- wurtzite beryllium telluride (space group P6₃mc): GFN1-xTB (tight binding) energy relative to the zinc blende structure 5.83 meV/atom
- wurtzite gallium(III) antimonide: vdW-DF-C09 energy relative to the zinc blende structure 15.44 meV/atom
- ordered Si₀.₅Ge₀.₅ (space group P3̄m1): DFT-HSE06 (remark: doubtful: it includes the strain energy of another functional's geometry) energy relative to the zinc blende structure 13.92 meV/atom
- wurtzite boron monoarsenide (space group P6₃mc): RPA@r²SCAN energy relative to the zinc blende structure 11.92 meV/atom
- gallium(III) arsenide (space group P6₃/mmc): GFN1-xTB (tight binding) energy relative to the zinc blende structure 255.4 meV/atom
- magnesium selenide (space group R3m): SCAN energy relative to the zinc blende structure -3.85 meV/atom
- indium(III) phosphide (space group P4₂/mnm): GFN1-xTB (tight binding) energy relative to the zinc blende structure 86.29 meV/atom
- wurtzite aluminium arsenide (space group P6₃mc): DFT-HSE06 (remark: doubtful: it includes the strain energy of another functional's geometry) energy relative to the zinc blende structure 5.59 meV/atom
- wurtzite beryllium selenide (space group P6₃mc): GFN1-xTB (tight binding) energy relative to the zinc blende structure 9.85 meV/atom
- rock-salt zinc(II) oxide (space group Fm3̄m): DFT-PBEsol energy relative to the zinc blende structure 103.4 meV/atom
- wurtzite gallium(III) phosphide: rSCAN energy relative to the zinc blende structure 9.71 meV/atom
- aluminium antimonide (space group P4₂/mnm): TM energy relative to the zinc blende structure 78.16 meV/atom
- 2H-aluminium phosphide: DFT-r2SCAN energy relative to the zinc blende structure 4.87 meV/atom
- boron monophosphide (space group P6₃/mmc): DFT-HSE06 (remark: doubtful: it includes the strain energy of another functional's geometry) energy relative to the zinc blende structure 1364 meV/atom
- wurtzite HgS (space group P63mc): rev-vdW-DF2 energy relative to the zinc blende structure 3.55 meV/atom